Task: estimate the HSE result for zircon ScVO4 (under uniaxial strain of -2.4% in the [001] direction).
Answer: onset of strong absorption (10 per μm) 5.305 eV, reflectance at 589 nm 12.89 %, refractive index at 589 nm 2.120, extinction coefficient at 589 nm 0.000, refractive index at 193 nm 2.586 and extinction coefficient at 193 nm 1.014

Q: What does M06-HF give for NaHSe (P4/nmm)?
A: The onset of strong absorption (10 per μm) is 8.281 eV, the reflectance at 589 nm is 5.369 %, the refractive index at 589 nm is 1.603, the extinction coefficient at 589 nm is 0.000, the refractive index at 193 nm is 1.768 and the extinction coefficient at 193 nm is 0.000.

Q: What does r²SCAN give for CuGa2AsSe2 (I-4m2)?
A: The onset of strong absorption (10 per μm) is 1.618 eV, the reflectance at 589 nm is 29.32 %, the refractive index at 589 nm is 3.224, the extinction coefficient at 589 nm is 0.635, the refractive index at 193 nm is 2.006 and the extinction coefficient at 193 nm is 2.411.

Q: What does HSE give for ordered Sr0.5Ca0.5Te2 (P4/nbm)?
A: The onset of strong absorption (10 per μm) is 2.316 eV, the reflectance at 589 nm is 31.39 %, the refractive index at 589 nm is 3.546, the refractive index at 193 nm is 2.018 and the extinction coefficient at 193 nm is 2.180.

Q: What does r2SCANh give for SrRu2S6 (P-31m)?
A: The onset of strong absorption (10 per μm) is 1.191 eV, the reflectance at 589 nm is 38.00 %, the refractive index at 589 nm is 3.897, the extinction coefficient at 589 nm is 1.078, the refractive index at 193 nm is 1.971 and the extinction coefficient at 193 nm is 1.663.

Q: What does HSE give for Ca2AuO2I (R-3m) (under biaxial strain of -0.75% in the (10-10) plane)?
A: The onset of strong absorption (10 per μm) is 4.237 eV, the reflectance at 589 nm is 13.14 %, the refractive index at 589 nm is 2.137, the extinction coefficient at 589 nm is 0.000, the refractive index at 193 nm is 2.601 and the extinction coefficient at 193 nm is 1.132.

Q: What does HSE12s give for HfPtS3Te (P3m1) (+1.5% uniaxial strain along [0001])?
A: The onset of strong absorption (10 per μm) is 1.868 eV, the reflectance at 589 nm is 42.99 %, the refractive index at 589 nm is 4.249, the extinction coefficient at 589 nm is 1.504, the refractive index at 193 nm is 2.740 and the extinction coefficient at 193 nm is 1.732.

Task: estimate the r²SCAN result for ordered CsAl0.5Ga0.5C2O6 (P-1) (under uniaxial strain of -2% in the [100] direction).
Answer: onset of strong absorption (10 per μm) 5.892 eV, reflectance at 589 nm 6.442 %, refractive index at 589 nm 1.680, extinction coefficient at 589 nm 0.000, refractive index at 193 nm 2.010 and extinction coefficient at 193 nm 0.277

Q: What does GGA-PBEsol give for Sb2S3 (R-3c) (remark: doubtful: it relaxed to a cell whose proportions differ from the given one's by over 8%)?
A: The onset of strong absorption (10 per μm) is 1.267 eV, the reflectance at 589 nm is 50.85 %, the refractive index at 589 nm is 4.661, the extinction coefficient at 589 nm is 2.427, the refractive index at 193 nm is 1.282 and the extinction coefficient at 193 nm is 1.789.
Measurements on Sb2S3 (amorphous) find a refractive index of 3.148 (at 633 nm, ellipsometry).

Q: What does mBJ give for CdZrF6 (Cmme)?
A: The onset of strong absorption (10 per μm) is 7.804 eV, the reflectance at 589 nm is 3.962 %, the refractive index at 589 nm is 1.497, the extinction coefficient at 589 nm is 0.000, the refractive index at 193 nm is 1.675 and the extinction coefficient at 193 nm is 0.000.

Q: What does HSE give for BeMnS2 (I-42d)?
A: The onset of strong absorption (10 per μm) is 4.321 eV, the reflectance at 589 nm is 16.02 %, the refractive index at 589 nm is 2.334, the extinction coefficient at 589 nm is 0.000, the refractive index at 193 nm is 2.813 and the extinction coefficient at 193 nm is 0.698.

Q: What does PBEsol+D3(BJ) give for CsICl6 (R-3)?
A: The onset of strong absorption (10 per μm) is 2.450 eV, the reflectance at 589 nm is 25.00 %, the refractive index at 589 nm is 3.000, the extinction coefficient at 589 nm is 0.001, the refractive index at 193 nm is 1.344 and the extinction coefficient at 193 nm is 0.000.